Within r2SCAN+rVV10, Pb at the Ga position (site 1 of 2) in InGa₂Al₂Sb₅ (space group Cm, no. 8) (1 out of 6) (remark: doubtful) is found to have an energy of substitution of 1.19 eV.
Within r2SCAN+rVV10, Cl at the S position in HgZnS₂ (space group P4̄m2, no. 115) (1 out of 16) is found to have an energy of substitution of 0.49 eV.
Cr at the Al position in alpha2-Ti₃Al (1 out of 6) was studied in r2SCAN+rVV10, where its energy of substitution equals 1.94 eV.
Ag at the Rh position (site 2 of 3) in Sr₂MgRh₄As₃ (space group C222, no. 21) (1 out of 12) was studied in MACE-MPA-0 (machine-learned potential), where its energy of substitution equals 1.16 eV.
Within optPBE-vdW, Bi at the La position in La₂SnI₂ (space group R3̄m, no. 166) (1 out of 14) (remark: doubtful: it includes the strain energy of another functional's geometry) is found to have an energy of substitution of 1.89 eV.
Ge substituting for Zn in Cu2ZnSnS4 (space group I-42m) (1 in 4) was studied in HSE, where its energy of substitution equals 2.56 eV.
Within PET-OMAD-S (machine-learned potential), Sn at the Ti position in Zr₅TiN₆ (space group P3̄m1, no. 164) (1 out of 4) is found to have an energy of substitution of 5.98 eV.
Within r²SCAN, Zr at the Y position (next to 1 Sc, 8 Y and 4 Zn) in Y₂ScZn (space group P4mm, no. 99) (1 out of 16) is found to have an energy of substitution of 0.52 eV.
Within GGA-PBEsol, Zr at the Nb position (site 2 of 2) in Ta₂Nb₃CN₄ (space group P6̄m2, no. 187) (1 out of 12) is found to have an energy of substitution of -0.22 eV.
Within PET-OMAD-S (machine-learned potential), Sn at the Ga position in TlSe-type InGaSe₂ (space group I4/mcm, no. 140) (1 out of 8) is found to have an energy of substitution of 1.22 eV.
Pb at the Bi position (site 2 of 2) in BaBiO₃ (space group P1̄, no. 2) (1 out of 6) was studied in WC (remark: doubtful: it includes the strain energy of another functional's geometry), where its energy of substitution equals 0.50 eV.
Mg at the In position (site 1 of 2) in Au₁₃In₃ (space group P6̄m2, no. 187) (1 out of 6) was studied in MACE-MPA-0 (machine-learned potential), where its energy of substitution equals -1.10 eV.
Fe at the Mn position in MnCo₂Al₄ (space group R3̄m, no. 166) (1 out of 6) was studied in GGA-PBEsol, where its energy of substitution equals 0.08 eV.
Sb at the Te position (4-fold site) in CsAlTe₂ (space group C2, no. 5) (1 out of 16) was studied in LDA (remark: doubtful: it includes the strain energy of another functional's geometry), where its energy of substitution equals 1.65 eV.
Within LDA, Cd at the Zn position (site 1 of 2) in MgZn₂Te₃ (space group P2₁, no. 4) (1 out of 8) (remark: doubtful: it includes the strain energy of another functional's geometry) is found to have an energy of substitution of 0.13 eV.
Within N12, Hg at the In position in 3R-AgInO₂ (1 out of 7) is found to have an energy of substitution of 4.35 eV.
Within PET-OMat-S+D3(BJ) (machine-learned potential), Re at the Sn position in SnS₂ (space group I4₁/amd, no. 141) (1 out of 8) is found to have an energy of substitution of 1.00 eV.
Within r²SCAN, S substituting for As (next to 1 As) in InAlAs2 (space group Amm2) (1 in 18) (remark: doubtful: it includes the strain energy of another functional's geometry) is found to have an energy of substitution of -0.11 eV.
Within HSE, Ge at the Al position (7-fold site) in Mg₃Ag₂Al₇ (space group R3̄m, no. 166) (1 out of 28) is found to have an energy of substitution of 0.18 eV.
Within r2SCAN+SOC, Pb at the Sn position in Cs₂ZnSnTe₄ (space group I4̄2m, no. 121) (1 out of 4) (remark: doubtful: it includes the strain energy of another functional's geometry) is found to have an energy of substitution of 0.58 eV.
Within r²SCAN, Cl at the S position in AgInGeS₄ (space group I4̄, no. 82) (1 out of 20) is found to have an energy of substitution of 0.40 eV.
Within GGA-PBEsol, Mg at the Zn position (site 2 of 2) in Zn₃Sn₂O₇ (space group Cmc2₁, no. 36) (1 out of 12) is found to have an energy of substitution of -2.74 eV.
Within r²SCAN, vanadium at the Cu position in stannite Cu₂ZnGeSe₄ (1 out of 8) is found to have an energy of substitution of 0.42 eV.
V substituting for Ta in Mn2Ta2O7 (space group C2/m) (1 in 6) was studied in GGA-PBEsol (remark: not the ground state), where its energy of substitution equals 1.04 eV.
As substituting for P in Zn2SnSiP4 (space group I-4) (1 in 16) was studied in r²SCAN, where its energy of substitution equals 0.17 eV.
Within PET-OMat-S (machine-learned potential), Ga at the Al position (next to 6 Al, 4 Co, 2 Ni and 2 Ru) in Ru₂Co₃NiAl₆ (space group Pmmm, no. 47) (1 out of 12) is found to have an energy of substitution of 0.66 eV.
Pd at the Rh position in NbRhNi₄ (space group F4̄3m, no. 216) (1 out of 4) was studied in r2SCAN+rVV10 (remark: doubtful: it includes the strain energy of another functional's geometry), where its energy of substitution equals -0.16 eV.
Within HSE, Cd at the Mg position in Mg₂MoPd₉ (space group P4/mmm, no. 123) (1 out of 8) is found to have an energy of substitution of 0.84 eV.
Within HSE, Te at the As position in K₃BAs₂ (space group C2/c, no. 15) (1 out of 8) is found to have an energy of substitution of 0.52 eV.
Within LDA, As substituting for Ge (site 2 of 4) in Sn3Ge4 (space group R-3m) (1 in 24) is found to have an energy of substitution of 0.32 eV.
Hg at the Ga position (site 2 of 2) in In₂Ga₃Sb₅ (space group F222, no. 22) (1 out of 9) was studied in HSE, where its energy of substitution equals 1.02 eV.
B at the N position (site 3 of 6) in Zr₂TiNb₃N₆ (space group P3m1, no. 156) (1 out of 24) was studied in PET-MAD-S 1.6 (machine-learned potential), where its energy of substitution equals 2.52 eV.